First-principles data

With rev-vdW-DF2, we obtain for the band of the Si-O stretch of OH bonded to Si (mixed with the bend of OH bonded to Si; motion of the slab's own bonds; the higher in wavenumber of 2 such; one mode per cell) at the reacting site before the step O-H* + SiMe2(NMe2)2 → O-SiMe(NMe2)2* + CH4 on a-SiO2 with 4.1 surface OH sites per nm² (A_cell = 1.5 nm²) (remark: one small patch, and a learned potential made the glass) a mean bond distance of the stretching bonds of 1.607 angstrom.